Q: What does DFT (r2SCAN) give for an In atom (bonded to 5 O; 2.85 Å from the defect) at interstitial H (charge -1; as H on metal; nearest metals In at 2.0 Å, In at 2.1 Å, In at 2.8 Å, In at 3.0 Å and Zn at 3.0 Å) in amorphous oxide of In and Zn in the atomic ratio 2:1 (remark: such values missed their lab check, which had only other elements; a learned potential made the glass; usually not the lowest form at this charge; includes a lasting rearrangement of the glass)?
A: The ¹¹⁵In nuclear quadrupole coupling constant (C_Q) is 154 MHz and the EFG tensor asymmetry is 0.55.

Q: What does HSE06 on r²SCAN geometries give for an In atom (bonded to 5 O and 1 H; to 6 O without the defect; 2.00 Å from the defect) at an O vacancy holding two H (charge +2; as one H on metal and a hydroxyl; the missing O was bonded to 3 In; nearest metals In at 2.0 Å, In at 2.1 Å, In at 2.3 Å, Zn at 3.4 Å and In at 3.6 Å) in amorphous oxide of In and Zn in the atomic ratio 5:1 (remark: such values missed their lab check, which had only other elements; a learned potential made the glass)?
A: The ¹¹⁵In nuclear quadrupole coupling constant (C_Q) is 74 MHz.

Task: estimate the LAK on r²SCAN geometries result for an In atom (bonded to 5 O; to 6 O without the defect; 3.23 Å from the defect) at interstitial H (charge +1; as a hydroxyl; nearest metals In at 2.6 Å, In at 2.7 Å, In at 2.8 Å, Zn at 3.0 Å and In at 3.1 Å) in amorphous In-Zn oxide (In:Zn = 1:1) (remark: such values missed their lab check, which had only other elements; a learned potential made the glass).
Answer: ¹¹⁵In nuclear quadrupole coupling constant (C_Q) -365 MHz

Q: What does DFT (r2SCAN) give for an In atom (bonded to 5 O; 2.77 Å from the defect) at interstitial H (charge -1; as a hydroxyl; nearest metals In at 2.5 Å, In at 2.6 Å, In at 2.8 Å, In at 3.0 Å and In at 3.3 Å) in amorphous oxide of In and Ga in the atomic ratio 3:1 (remark: such values missed their lab check, which had only other elements; a learned potential made the glass; it may ionize in a larger cell; metals trap two of the electrons, and in HSE06 such forms are almost never as stable as charge +1)?
A: The ¹¹⁵In nuclear quadrupole coupling constant (C_Q) is -251 MHz and the EFG tensor asymmetry is 0.42.

Q: What does LAK on r²SCAN geometries give for an In atom (bonded to 5 O; 3.71 Å from the defect) at an O vacancy (charge +2; the missing O was bonded to 3 Ga; nearest metals Ga at 2.0 Å, Ga at 2.2 Å, Ga at 2.3 Å, Ga at 3.2 Å and In at 3.5 Å) in amorphous oxide of In and Ga in the atomic ratio 1:1 (remark: such values missed their lab check, which had only other elements; a learned potential made the glass)?
A: The ¹¹⁵In nuclear quadrupole coupling constant (C_Q) is 190 MHz.

Task: estimate the DFT (r2SCAN) result for an In atom (bonded to 6 O; to 5 O without the defect; 3.30 Å from the defect) at an O vacancy holding one H (charge +1; as H on metal; the missing O was bonded to 4 In; nearest metals In at 2.0 Å, In at 2.3 Å, In at 2.4 Å, In at 2.5 Å and In at 3.3 Å) in amorphous oxide of In and Ga in the atomic ratio 2:1 (remark: such values missed their lab check, which had only other elements; a learned potential made the glass; includes a lasting rearrangement of the glass).
Answer: ¹¹⁵In nuclear quadrupole coupling constant (C_Q) -222 MHz and EFG tensor asymmetry 0.59